Calculations on Sr2InNbO6 (C2/m, no. 12) with r²SCAN yield a K/G of 2.27, a longitudinal sound velocity of 6.54 km s⁻¹, a speed of sound (transverse waves) of 3.44 km s⁻¹, a mean acoustic wave velocity of 3.85 km s⁻¹, a Debye temperature θD of 482 K and a κ_min of 1.3 W/m·K.

With r²SCAN, we obtain for Ca2HgO2Cl2 (C2/m, no. 12) a K/G of 2.48, a longitudinal sound velocity of 4.14 km s⁻¹, a speed of sound (transverse waves) of 2.12 km s⁻¹, a mean acoustic wave velocity of 2.38 km s⁻¹, a Debye temperature θD of 257 K and a κ_min of 0.62 W/m·K.

With r²SCAN, we obtain for LaScS3 (Pnma) a K/G of 1.89, a longitudinal sound velocity of 5.57 km s⁻¹, a speed of sound (transverse waves) of 3.10 km s⁻¹, a mean acoustic wave velocity of 3.45 km s⁻¹, a Debye temperature θD of 369 K and a κ_min of 0.84 W/m·K.

With r²SCAN, we obtain for BaMgZnV2O8 (Iba2, no. 45) a K/G of 1.97, a longitudinal sound velocity of 5.87 km s⁻¹, a speed of sound (transverse waves) of 3.23 km s⁻¹, a mean acoustic wave velocity of 3.60 km s⁻¹, a Debye temperature θD of 461 K and a κ_min of 1.3 W/m·K.

Calculations on Ti3Ni4In (P4/mmm) with r²SCAN (remark: metallic, and in good metals electrons carry most of the heat) yield a K/G of 3.35, a longitudinal sound velocity of 5.53 km s⁻¹, a speed of sound (transverse waves) of 2.55 km s⁻¹, a mean acoustic wave velocity of 2.88 km s⁻¹, a Debye temperature θD of 357 K and a κ_min of 1.0 W/m·K.

With r²SCAN+rVV10, we obtain for C5H6FN3O3 (P21/m, no. 11) a K/G of 2.51, a longitudinal sound velocity of 4.04 km s⁻¹, a speed of sound (transverse waves) of 2.06 km s⁻¹, a mean acoustic wave velocity of 2.31 km s⁻¹, a Debye temperature θD of 328 K and a κ_min of 1.0 W/m·K.

Calculations on chromium diselenide (CrSe2) (R3m, no. 160) with r²SCAN+rVV10 yield a K/G of 1.69, a longitudinal sound velocity of 3.44 km s⁻¹, a speed of sound (transverse waves) of 1.98 km s⁻¹, a mean acoustic wave velocity of 2.20 km s⁻¹, a Debye temperature θD of 240 K and a κ_min of 0.55 W/m·K.

With r²SCAN+rVV10, we obtain for Ag2SiTeS4 (P1, no. 1) a K/G of 3.09, a longitudinal sound velocity of 3.62 km s⁻¹, a speed of sound (transverse waves) of 1.72 km s⁻¹, a mean acoustic wave velocity of 1.94 km s⁻¹, a Debye temperature θD of 207 K and a κ_min of 0.50 W/m·K.

With r²SCAN+rVV10, we obtain for C14H14BrFO (P1, no. 1) a K/G of 2.11, a longitudinal sound velocity of 3.57 km s⁻¹, a speed of sound (transverse waves) of 1.92 km s⁻¹, a mean acoustic wave velocity of 2.15 km s⁻¹, a Debye temperature θD of 303 K and a κ_min of 0.93 W/m·K.

With r²SCAN, we obtain for Pd4Cu3Zn2 (P-3m1, no. 164) (remark: metallic, and in good metals electrons carry most of the heat) a K/G of 3.92, a longitudinal sound velocity of 4.62 km s⁻¹, a speed of sound (transverse waves) of 2.02 km s⁻¹, a mean acoustic wave velocity of 2.28 km s⁻¹, a Debye temperature θD of 286 K and a κ_min of 0.85 W/m·K.

With r²SCAN, we obtain for Sc2Au4ZnGa (R-3m, no. 166) (remark: metallic, and in good metals electrons carry most of the heat) a K/G of 7.74, a longitudinal sound velocity of 3.43 km s⁻¹, a speed of sound (transverse waves) of 1.14 km s⁻¹, a mean acoustic wave velocity of 1.29 km s⁻¹, a Debye temperature θD of 148 K and a κ_min of 0.47 W/m·K.

With r²SCAN, we obtain for ScZr5C6 (C2/m, no. 12) (remark: metallic, and in good metals electrons carry most of the heat) a K/G of 1.43, a longitudinal sound velocity of 8.31 km s⁻¹, a speed of sound (transverse waves) of 5.00 km s⁻¹, a mean acoustic wave velocity of 5.53 km s⁻¹, a Debye temperature θD of 700 K and a κ_min of 1.8 W/m·K.

Calculations on Sc4CoAu3 (P4/mmm, no. 123) with r²SCAN (remark: metallic, and in good metals electrons carry most of the heat) yield a K/G of 2.41, a longitudinal sound velocity of 4.33 km s⁻¹, a speed of sound (transverse waves) of 2.24 km s⁻¹, a mean acoustic wave velocity of 2.51 km s⁻¹, a Debye temperature θD of 282 K and a κ_min of 0.70 W/m·K.

With r²SCAN, we obtain for SrLa3Ru (Pm-3m, no. 221) (remark: metallic, and in good metals electrons carry most of the heat) a K/G of 2.37, a longitudinal sound velocity of 3.26 km s⁻¹, a speed of sound (transverse waves) of 1.69 km s⁻¹, a mean acoustic wave velocity of 1.90 km s⁻¹, a Debye temperature θD of 169 K and a κ_min of 0.33 W/m·K.

With r²SCAN, we obtain for ErCd (Pm-3m, no. 221) (remark: metallic, and in good metals electrons carry most of the heat) a K/G of 2.06, a longitudinal sound velocity of 3.41 km s⁻¹, a speed of sound (transverse waves) of 1.85 km s⁻¹, a mean acoustic wave velocity of 2.07 km s⁻¹, a Debye temperature θD of 211 K and a κ_min of 0.46 W/m·K.

Calculations on Mg5Ag4Zn (P4/mmm) with r²SCAN (remark: metallic, and in good metals electrons carry most of the heat) yield a K/G of 2.06, a longitudinal sound velocity of 4.42 km s⁻¹, a speed of sound (transverse waves) of 2.40 km s⁻¹, a mean acoustic wave velocity of 2.68 km s⁻¹, a Debye temperature θD of 305 K and a κ_min of 0.75 W/m·K.